| compound | symmetry | system | method | lowest zone-center optical phonon frequency (negative if imaginary) [cm^-1] |
|---|---|---|---|---|
| MnPtNi₂ | Pmmm, no. 47 | - | PET-OMat-S (machine-learned potential) | 108.2 |
| ordered Ge₀.₂₅Si₀.₇₅ | P3m1, no. 156 | under biaxial strain of -1% in the (101̄0) plane | GFN1-xTB (tight binding) | 72.65 |
| ordered PbS₀.₅Se₀.₅ | Pmmn, no. 59 | - | DFT (PBEsol) | 36.98 |
| TaS2 | - | sheet, on the lattice of TaSe2 | MACE-MPA-0 (machine-learned potential) | 144.6 |